Calculated properties

MgBeSi2As4 [I-4], at 600 K
functional: DFT-r2SCAN
frequency below which heat is carried in 100 nm grains (50%): 82 cm-1
frequency below which heat is carried in 100 nm grains (90%): 143 cm-1

AlPS4 [I222], at 600 K
functional: r2SCAN+rVV10
frequency below which heat is carried in 100 nm grains (50%): 166 cm-1
frequency below which heat is carried in 100 nm grains (90%): 314 cm-1

SnB4O7 [Pmn21], evaluated at temperature T = 600 K
functional: DFT-r2SCAN
frequency below which heat is carried in 100 nm grains (50%): 286 cm-1
frequency below which heat is carried in 100 nm grains (90%): 702 cm-1

Ca4VF10 [C2/m], at 300 K
functional: r2SCAN+U
frequency below which heat is carried in 100 nm grains (50%): 108 cm-1
frequency below which heat is carried in 100 nm grains (90%): 268 cm-1

Ce2(CN2)NCl [Cmmm], evaluated at temperature T = 300 K
functional: DFT-r2SCAN
frequency below which heat is carried in 100 nm grains (50%): 72 cm-1
frequency below which heat is carried in 100 nm grains (90%): 221 cm-1

samarium copper antimonide Sm3Cu3Sb4 [I-43d], evaluated at temperature T = 300 K
functional: DFT-r2SCAN
frequency below which heat is carried in 100 nm grains (50%): 50 cm-1
frequency below which heat is carried in 100 nm grains (90%): 127 cm-1

barium magnesium titanium nitride BaMg3TiN4 [Cm], evaluated at temperature T = 300 K
functional: DFT-r2SCAN
frequency below which heat is carried in 100 nm grains (50%): 146 cm-1
frequency below which heat is carried in 100 nm grains (90%): 343 cm-1

Y2CSe [R-3m], at 300 K
functional: DFT-r2SCAN
frequency below which heat is carried in 100 nm grains (50%): 112 cm-1
frequency below which heat is carried in 100 nm grains (90%): 181 cm-1

Ca2Al2SiO7 [P21], at 300 K
functional: DFT-r2SCAN
frequency below which heat is carried in 100 nm grains (50%): 98 cm-1
frequency below which heat is carried in 100 nm grains (90%): 421 cm-1

Pb3O4 [P42/mbc], at 300 K
functional: DFT-r2SCAN
frequency below which heat is carried in 100 nm grains (50%): 39 cm-1
frequency below which heat is carried in 100 nm grains (90%): 285 cm-1

zinc tantalum oxide ZnTa2O6 [P321], evaluated at temperature T = 600 K
functional: DFT-r2SCAN
frequency below which heat is carried in 100 nm grains (50%): 58 cm-1
frequency below which heat is carried in 100 nm grains (90%): 248 cm-1

magnesium ruthenium oxide MgRu2O6 [P42/mnm], evaluated at temperature T = 300 K
functional: DFT-r2SCAN
frequency below which heat is carried in 100 nm grains (50%): 117 cm-1
frequency below which heat is carried in 100 nm grains (90%): 289 cm-1

sodium barium phosphide NaBaP [P-62m], evaluated at temperature T = 300 K
functional: r2SCAN+rVV10
frequency below which heat is carried in 100 nm grains (50%): 50 cm-1
frequency below which heat is carried in 100 nm grains (90%): 147 cm-1

SrLaFeSnO6 [Pc], evaluated at temperature T = 600 K
functional: r2SCAN+U
frequency below which heat is carried in 100 nm grains (50%): 62 cm-1
frequency below which heat is carried in 100 nm grains (90%): 271 cm-1

BeCdGe2P4 [I-4], evaluated at temperature T = 300 K
functional: DFT-r2SCAN
frequency below which heat is carried in 100 nm grains (50%): 70 cm-1
frequency below which heat is carried in 100 nm grains (90%): 156 cm-1

Ba6Te3SeS2 [C2/m], at 600 K
functional: r2SCAN+rVV10
frequency below which heat is carried in 100 nm grains (50%): 43 cm-1
frequency below which heat is carried in 100 nm grains (90%): 83 cm-1

AgIn4AlTe8 [P-42m], at 300 K
functional: r2SCAN+rVV10
frequency below which heat is carried in 100 nm grains (50%): 30 cm-1
frequency below which heat is carried in 100 nm grains (90%): 57 cm-1

monoclinic Y2WO6, evaluated at temperature T = 300 K
functional: DFT-r2SCAN
frequency below which heat is carried in 100 nm grains (50%): 71 cm-1
frequency below which heat is carried in 100 nm grains (90%): 210 cm-1

calcium hafnium nitride CaHfN2 [R-3m], evaluated at temperature T = 300 K
functional: DFT-r2SCAN
frequency below which heat is carried in 100 nm grains (50%): 143 cm-1
frequency below which heat is carried in 100 nm grains (90%): 310 cm-1

magnesium scandium telluride MgSc2Te4 [Fd-3m], evaluated at temperature T = 300 K
functional: r2SCAN+rVV10
frequency below which heat is carried in 100 nm grains (50%): 41 cm-1
frequency below which heat is carried in 100 nm grains (90%): 106 cm-1

zirconium nickel antimonide Zr3Ni3Sb4 [I-43d], evaluated at temperature T = 600 K
functional: DFT-r2SCAN
frequency below which heat is carried in 100 nm grains (50%): 63 cm-1
frequency below which heat is carried in 100 nm grains (90%): 136 cm-1

γ-LiFeO2 [I41/amd], at 300 K
functional: r2SCAN+U
frequency below which heat is carried in 100 nm grains (50%): 109 cm-1
frequency below which heat is carried in 100 nm grains (90%): 371 cm-1

titanium vanadium oxide Ti3V2O9 [C2/c], evaluated at temperature T = 600 K
functional: r2SCAN+U
frequency below which heat is carried in 100 nm grains (50%): 96 cm-1
frequency below which heat is carried in 100 nm grains (90%): 292 cm-1

strontium bismuth oxide SrBi2O6 [P63/mcm], evaluated at temperature T = 600 K
functional: DFT-r2SCAN
frequency below which heat is carried in 100 nm grains (50%): 60 cm-1
frequency below which heat is carried in 100 nm grains (90%): 235 cm-1

zinc sulfide ZnS [P63mc], evaluated at temperature T = 300 K
functional: DFT-r2SCAN
frequency below which heat is carried in 100 nm grains (50%): 74 cm-1
frequency below which heat is carried in 100 nm grains (90%): 140 cm-1

lutetium bismuth oxide Lu3BiO3 [C2/m], evaluated at temperature T = 300 K
functional: DFT-r2SCAN
frequency below which heat is carried in 100 nm grains (50%): 67 cm-1
frequency below which heat is carried in 100 nm grains (90%): 229 cm-1

iron vanadium selenide FeV2Se4 [Cm], evaluated at temperature T = 600 K
functional: DFT-r2SCAN
frequency below which heat is carried in 100 nm grains (50%): 58 cm-1
frequency below which heat is carried in 100 nm grains (90%): 144 cm-1

sodium palladium oxide Na2Pd3O4 [Immm], evaluated at temperature T = 300 K
functional: DFT-r2SCAN
frequency below which heat is carried in 100 nm grains (50%): 111 cm-1
frequency below which heat is carried in 100 nm grains (90%): 203 cm-1

TbH2Br [R-3m], evaluated at temperature T = 300 K
functional: r2SCAN+rVV10
frequency below which heat is carried in 100 nm grains (50%): 79 cm-1
frequency below which heat is carried in 100 nm grains (90%): 161 cm-1

NiSiTe [Pca21], evaluated at temperature T = 300 K
functional: DFT-r2SCAN
frequency below which heat is carried in 100 nm grains (50%): 74 cm-1
frequency below which heat is carried in 100 nm grains (90%): 150 cm-1

lithium copper oxide LiCuO2 [C2/m], evaluated at temperature T = 300 K
functional: DFT-r2SCAN
frequency below which heat is carried in 100 nm grains (50%): 164 cm-1
frequency below which heat is carried in 100 nm grains (90%): 264 cm-1

barium strontium sulfide BaSr3S4 [P4/mmm], evaluated at temperature T = 300 K
functional: r2SCAN+rVV10
frequency below which heat is carried in 100 nm grains (50%): 74 cm-1
frequency below which heat is carried in 100 nm grains (90%): 131 cm-1